Computed values

Crystal  Space group  Case  Theory  Remark  Result
Zn7Hg2S3Te6  Cm  -  r²SCAN  -  density 5.913 g cm⁻³; mean NN distance 2.515 Å; unit-cell parameter a 7.352 Å; b lattice parameter 12.71 Å; lattice constant c 10.34 Å; conventional unit cell angle β 90.22 degrees
HfO2  -  (001) film, about 8 Å thick, with W for the outermost Hf  RPBE  -  IP 3.80 eV
Ta2WNb3C3N3  P31m  -  PET-OMat-S (machine-learned potential)  -  bulk modulus K 314 GPa
monoclinic As4SeS5  Cm  -  GW (G0W0@PBE)  -  calculated band gap E_g 1.21 eV
monoclinic Pt2SSe3  Pm  Sb_{Pt} defect (next to 2 S and 4 Se), 25% Sb  r2SCAN+D3(BJ)  -  unit-cell parameter a 5.490 Å; b lattice parameter 3.703 Å; lattice constant c 6.396 Å; mean distance between the dopant and its 6 nearest neighbours 2.661 Å; per-atom volume change ΔV/V_0 6.029 %
cubic Al3InSb4  P-43m  -  GGA-PBEsol  -  average volume per atom 30.5 A^3/atom
B20 RhGe  P213  As substituting for Ge, 1 in 16  r²SCAN  -  unit-cell parameter a 4.927 Å; mean distance between the dopant and its 13 nearest neighbours 2.872 Å; per-atom volume change ΔV/V_0 1.382 %
cubic thallium vanadium sulfide  I-43m  -  TPSS  doubtful: it includes the strain energy of another functional's geometry  formation energy per atom -0.58 eV atom⁻¹